Computed values

Calculations on a C atom (in a molecule with no bond to the surface; bonded to 3 H and N; one of 4 alike) of intact adsorbed W(NtBu)2(NMe2)2 on NH2/NH-terminated β-Si3N4(0001) with 6.0 NH2 nm⁻² and 6.0 NH nm⁻² (coverage 0.67 per nm²) with HSE06 ΔSCF on r²SCAN+rVV10 geometries (remark: its lab check passed, but had no case like this) yield a C 1s binding energy (referenced to the vacuum level of the adsorbate-free surface, calibrated to one measured line) of 289.98 eV.
With harmonic transition-state theory on optB88-vdW//rev-vdW-DF2, we obtain for the reaction Mo((CH3)3CN)(N(CH3)2)* → Mo(N(CH3)2)* + (CH3)3CN* on Mo/Si-terminated tetragonal MoSi2(110) (remark: the same calculation in rev-vdW-DF2 missed its lab check on barriers; no saddle, and the path may rise further) a log10(k_f/s⁻¹) at 200 °C of 2.5, a log10(k_f/s⁻¹) at 300 °C of 4.3, a log10(k_f/s⁻¹) at 400 °C of 5.6 and a log10 of the site-normalized backward rate constant in s⁻¹ at unit coverages, 300 °C of 6.6.
Calculations on a Sb substitutional on Zr in zirconium carbide (space group Fm-3m) (rich limits set by the pure elements or spontaneous vacancies, ignoring other compounds) with PBEsol on r²SCAN geometries (remark: not checked against measurements) yield a solution energy of Sb under Zr-rich conditions, relative to bulk Sb of 5.52 eV and a solution energy of Sb under C-rich conditions, relative to bulk Sb of 4.55 eV.
With DD-PBE0 on HSE06 geometries, we obtain for a complex of a H interstitial defect and a Zn substitutional on Al in w-aluminum nitride (charge +1, spin 1/2, about Cs symmetry, nucleus: Al with 4 N at 1.87 to 1.90 Å, 1.9 Å from the atom with the most spin, mean of 2 alike) (remark: the isotropic part lacks core polarization) a ²⁷Al Fermi contact coupling A_iso of -22.8 MHz and a ²⁷Al dipolar hyperfine coupling b (A_∥ = a_iso + 2b) of 0.84 MHz.
With transition-state theory on rev-vdW-DF2//r²SCAN+rVV10, we obtain for the reaction O-H* + SiH2(NEt2)2 → O-SiH2(NEt2)* + HNEt2 (first ligand exchange) on hydroxylated m-HfO2(-111) surface bearing 2.3 terminal and 2.3 bridging OH plus 2.3 H2O per nm² (1.31 nm² cell) (remark: r2SCAN+rVV10 missed its lab check on barriers; a lower path may exist; other bonds change too) a log10[k(100 °C)/s⁻¹], starting from the adsorbed state of -1.8, a log10[k(200 °C)/s⁻¹], starting from the adsorbed state of 1.2, a log10[k(300 °C)/s⁻¹], starting from the adsorbed state of 3.2 and a log10[k(400 °C)/s⁻¹], starting from the adsorbed state of 4.6.
Calculations on the aqueous reaction SiHF2(SiH3) + HOCl → HCl + SiHF2(OSiH3) (undissociated molecules at 1 mol/L in pure water, no explicit solvent) with PBE0-D3(BJ)/SMD//B3LYP-D4 (remark: checked against only a few measurements) yield a free energy of reaction ΔG_r (T = 25 °C) of -443.2 kJ/mol.
Calculations on a complex of an Y substitutional on Ge and a Si substitutional on Ge in quartz-type germanium dioxide (charge 0, spin 1/2, about C1 symmetry, nucleus: O with 1 Ge at 1.80 Å and 1 Y at 2.48 Å, with the most spin) with DFT-HSE06 (remark: a lower, rearranged state exists) yield an oxygen-17 hyperfine interaction tensor eigenvalue closest to zero of 88.3 MHz, an intermediate-magnitude principal value of the ¹⁷O hyperfine tensor of 91.6 MHz, a ¹⁷O principal hyperfine coupling constant (largest in magnitude) of -314 MHz and a core contribution to the ¹⁷O Fermi contact term of 115 MHz.
With PBEsol ΔSCF on HSE06+D3(BJ) geometries, we obtain for an O atom (bonded to 2 Hf at 1.92 to 1.96 Å with an angle of 137°; 4.7 Å from the defect's centre; 6.6 Å into the amorphous HfO2 from the other interface) at an O vacancy (charge 0; 5.2 Å into the amorphous HfO2 from the interface) in a stack of amorphous HfO2 on monolayer WS2 (remark: atoms' shifts narrowly missed their lab check; one small model of the interface) an O 1s CLS vs. mean BE inside defect-free a-HfO2 of -0.51 eV, an O 1s core-level shift in the initial-state approximation, relative to the average for atoms inside the amorphous HfO2 in the absence of the defect of -0.44 eV and a final-state contribution to the O 1s core-level shift relative to the mean line inside defect-free amorphous HfO2 of -0.07 eV.
Calculations on an N atom (bonded to 2 C and Mo) of intact adsorbed Mo(NtBu)2(NMe2)2 on bare Ru(0001) (coverage 0.63 per nm²) with r²SCAN+rVV10 (remark: partly dissociated, with a bond stretched by over 18%) yield a r(N-C) of 1.45 angstrom, a r(N-Mo) of 2.00 angstrom and a vertical position with respect to the top non-H surface atom prior to adsorption of 3.5 angstrom.
With ωB97X-D3(BJ), we obtain for the pre-reaction complex of the gas-phase ligand exchange In(CH3)Cl2 + Al(CH3)3 → In(CH3)2Cl + Al(CH3)2Cl (singlet) a S − S(separated reactants) at 298 K and 1 bar of -189.5 J/(mol K), a bond length d_In–Al of the additional bond between the two reacting species of 2.66 angstrom, a MBO of the extra In–Al bond between the two reactants of 0.22, a bond length d_C–Al of the additional bond between the two reacting species of 2.20 angstrom, a MBO of the extra C–Al bond between the two reactants of 0.54 and a net Hirshfeld charge on the first reactant moiety of -0.05 e.
With DFT-r2SCAN, we obtain for Sb-doped α-Ga2O3 (R-3c) with 3.12% of the Ga sites substituted (1.3×10²¹ cm⁻³) (periodic array of neutral dopants, at the undoped r2SCAN lattice, site symmetry 3) (remark: not checked against measurements) a mean NN distance d_NN of Sb of 2.202 angstrom, a shortest Sb nearest-neighbor distance of 2.153 angstrom, a largest distance from Sb to a nearest neighbor of 2.251 angstrom, a displacement of the Sb atom from its ideal lattice site of 0.20 angstrom and an avg. NN bond length of the replaced host atom (undoped) of 1.999 angstrom.
With binary-encounter-Bethe (BEB) theory on G0W0 levels//ωB97X-D3(BJ), we obtain for gaseous BF2(NH3) (name: amminedifluoroboron) (remark: not checked against measurements) a Maxwellian electron-impact ionization rate coefficient at T_e = 2 eV of 4e-16 m³/s, a Maxwellian electron-impact ionization rate coefficient at T_e = 3 eV of 1.9e-15 m³/s, a Maxwellian electron-impact ionization rate coefficient at T_e = 5 eV of 9.3e-15 m³/s and a Maxwellian electron-impact ionization rate coefficient at T_e = 10 eV of 4.5e-14 m³/s.